DFT results

SrCa$_2$Ga$_2$ (space group #139), substitutional tantalum impurity at the strontium site (Ta$_{Sr}$), 1 of 5 replaced by r²SCAN+SOC → energy of substitution 4.10 eV
Li$_2$ZnSnSe$_4$ (space group #7), substitutional sulfur impurity at the selenium site (S$_{Se}$) (site 2 of 4), 1 of 16 replaced by vdW-DF-cx (remark: doubtful: it includes the strain energy of another functional's geometry) → energy of substitution -0.38 eV
Ag3PSe4 (space group Pmn21), Ge substituting for Ag (site 2 of 2), 1 in 12 by MACE-MPA-0 (machine-learned potential) → energy of substitution 0.42 eV
HfCoGe (space group #129), substitutional silicon impurity at the germanium site (Si$_{Ge}$), 1 of 8 replaced by hybrid DFT (HSE06) → energy of substitution -0.55 eV
Ba$_2$GeAs$_2$ (space group #14), substitutional silicon impurity at the arsenic site (Si$_{As}$) (site 2 of 2), 1 of 16 replaced by r²SCAN+D3(BJ)-ATM (remark: doubtful: it includes the strain energy of another functional's geometry) → energy of substitution 2.20 eV
BaHf$_2$O$_5$ (space group #12), substitutional sulfur impurity at the oxygen site (S$_{O}$) (site 5 of 8), 1 of 30 replaced by DFT-PBEsol → energy of substitution 3.04 eV
Mg3CdO4 (space group Pmn21), Sb substituting for Mg (site 1 of 2), 1 in 12 by DFT (LDA) (remark: doubtful: it includes the strain energy of another functional's geometry) → energy of substitution 5.24 eV
X1-lanthanum oxyorthosilicate, substitutional vanadium impurity at the silicon site, 1 of 4 replaced by r²SCAN+rVV10 (remark: doubtful: it includes the strain energy of another functional's geometry) → energy of substitution 1.88 eV
MgRh$_2$ (space group #227), substitutional indium impurity at the magnesium site (In$_{Mg}$), 1 of 8 replaced by DFT-PBEsol → energy of substitution 0.35 eV
Sr2Au3Al4Sb (space group P-4m2), Zn substituting for Au (4-fold site), 1 in 12 by r²SCAN+SOC → energy of substitution 0.79 eV
Pd$_3$Au$_2$In$_3$ (space group #193), substitutional silver impurity at the gold site (Ag$_{Au}$), 1 of 8 replaced by GAM → energy of substitution 0.01 eV
TaSn3S4Se4 (space group P2/m), Te substituting for S (next to 2 Sn and 1 Ta), 1 in 8 by optB88-vdW → energy of substitution 0.99 eV
Sr3Ca5 (space group Cmmm), Na substituting for Ca (site 2 of 3), 1 in 20 by PET-OMat-S (machine-learned potential) → energy of substitution 0.13 eV
Ba$_2$SrCa (space group #216), substitutional cadmium impurity at the calcium site (Cd$_{Ca}$), 1 of 8 replaced by hybrid DFT (HSE06) (remark: doubtful: it includes the strain energy of another functional's geometry) → energy of substitution -0.04 eV
La2Zr2O7 (space group Fd-3m), Sn substituting for Zr, 1 in 8 by DFT (LDA) (remark: doubtful: it includes the strain energy of another functional's geometry) → energy of substitution 5.65 eV
indium bismuthide (InBi) (space group #187), substitutional mercury impurity at the indium site (Hg$_{In}$), 1 of 18 replaced by DFT-PBEsol (remark: doubtful) → energy of substitution 0.01 eV
MgTiNi4 (space group F-43m), Au substituting for Ni, 1 in 16 by PET-OMat-S (machine-learned potential) → energy of substitution 0.34 eV
LiCuAl$_2$Se$_4$ (space group #82), substitutional zinc impurity at the lithium site (Zn$_{Li}$), 1 of 8 replaced by SG4 (remark: doubtful) → energy of substitution 2.50 eV
CuHg$_2$GaSe$_4$ (space group #121), substitutional antimony impurity at the mercury site (Sb$_{Hg}$), 1 of 8 replaced by MACE-MPA-0 (machine-learned potential) → energy of substitution 1.14 eV
Sr3V2O8 (space group R-3m), Ir substituting for Sr (10-fold site), 1 in 6 by DFT (LDA) (remark: doubtful: it includes the strain energy of another functional's geometry) → energy of substitution 11.24 eV
Cs$_2$BaCd$_2$Se$_4$ (space group #12), substitutional sulfur impurity at the selenium site (S$_{Se}$) (3-fold site), 1 of 12 replaced by SevenNet-l3i5 (machine-learned potential) → energy of substitution 0.06 eV
wurtzite-stannite Cu2CdGeS4 (space group Pmn21), Bi substituting for Ge, 1 in 4 by WC (remark: doubtful: it includes the strain energy of another functional's geometry) → energy of substitution 1.48 eV
titanium monoxide (TiO) (space group #189), substitutional lanthanum impurity at the titanium site (La$_{Ti}$) (6-fold site), 1 of 18 replaced by DFT (LDA) (remark: doubtful: it includes the strain energy of another functional's geometry) → energy of substitution 3.16 eV
Sn3O4 (space group P21/c), Pt substituting for Sn (6-fold site), 1 in 12 by MACE-MPA-0 (machine-learned potential) (remark: doubtful: it includes the strain energy of another functional's geometry) → energy of substitution 3.88 eV